| Formula | Symmetry | System | Functional | Remark | Result |
|---|---|---|---|---|---|
| AlGeTaO6 | P42nm | - | revPBE0 | - | calculated band gap 4.51 eV |
| body-centered tetragonal In | - | - | SCAN | - | density of states within about 0.2 eV of the Fermi level 0.391 states/eV per atom; mean Fermi velocity 16.55 10⁵ m/s |
| Ta2NiSi2 | P4/mbm | - | GGA-PBEsol | - | density of states within about 0.2 eV of the Fermi level 0.572 states/eV per atom; shear modulus (Hill average) 98.15 GPa; Young's modulus (Hill average) 256.0 GPa; elastic constant C11 317.1 GPa; elastic constant C12 136.0 GPa; elastic constant C13 194.6 GPa |
| Mn5Ni | Amm2 | - | WC | - | density of states within about 0.2 eV of the Fermi level 1.302 states/eV per atom |
| Pt4PdNi5 | P4/mmm | - | PET-OMat-S (machine-learned potential) | - | elastic constant C44 110.0 GPa; Poisson's ratio (Hill average) 0.324; longitudinal speed of sound in a polycrystal 4.603 km/s; transverse speed of sound in a polycrystal 2.347 km/s; elastic Debye temperature 330.6 K |
| ordered PbCd2Se1.5Te1.5 | Cm | under 4.5 GPa pressure | r2SCAN-L | - | electron effective mass 0.33 m_e |
| ordered ZnS0.5Se0.25Te0.25 | P3m1 | - | GGA-PBEsol | - | bulk modulus 66 GPa |
| YAsO4 | I41/amd | - | GGA-PBEsol | - | lowest optical phonon at the zone centre (negative if imaginary) -592.9 cm⁻¹ |
| URuB4 | Cmmm | - | HSE | - | calculated band gap 0.00 eV |
| CoPd2 | Cmcm | magnetic moments in a 90° spiral | GGA-PBEsol | - | mean distance to the nearest neighbour 2.607 Å |
| GaB4P4Sb | Imm2 | - | MACE-MPA-0 (machine-learned potential) | - | elastic Debye temperature 502.0 K |
| YAlN2 | C2/m | - | LDA | - | calculated smallest direct gap 1.441 eV |
| PbB2Te4 | I422 | - | TASK | - | calculated band gap 1.26 eV |
| Cu4Se3 | I41/amd | - | GGA-PBEsol | doubtful: the average over energy may be far from the value at the Fermi level itself, and can even change the other way | density of states within about 0.4 eV of the Fermi level 0.381 states/eV per atom |
| D022 Pd3In | - | - | r2SCAN+SOC | - | volume 16.0 Å³/atom |
| NiCu4S5 | I-4 | - | MACE-MPA-0 (machine-learned potential) | - | lowest optical phonon at the zone centre (negative if imaginary) 82.55 cm⁻¹ |
| Mg4In3Sn | P4/mmm | lattice parameters set to Mg4In3Ga values | r²SCAN | doubtful | density of states within about 0.2 eV of the Fermi level 0.368 states/eV per atom |
| TiVNi2Si4 | I4/mmm | - | GGA-PBEsol | - | density of states within about 0.4 eV of the Fermi level 0.633 states/eV per atom; energy relative to the P4/mmm order with 33% unlike pairs 11.56 meV/atom |
| Cr2Co3 | I4/mmm | at 20 GPa | PET-OMat-S (machine-learned potential) | - | volume 10.0 Å³/atom |
| In2BiAs | P-4m2 | - | GGA-PBEsol | - | bulk modulus 44 GPa |
| AuNi2InSb | P3m1 | - | GGA-PBEsol | - | volume 16.7 Å³/atom |
| Mn2N | P-31m | - | r2SCAN+rVV10 | - | volume 9.9 Å³/atom |
| Mo3WSe8 | Pm | - | rev-vdW-DF2 | - | volume 20.6 Å³/atom |
| ordered In0.5Ga0.25Al0.25P | R3m | - | GGA-PBEsol | - | hole mass (harmonic mean over directions) 0.210 m_e |